A neutral In-on-As antisite (In_As) (next to 3 Ga and 1 In) in ordered In0.5Ga0.5As in P3m1 (supercell size: 36 atoms, reference: pure elements) was studied in DFT (PBEsol), where its defect formation energy equals 1.9 eV.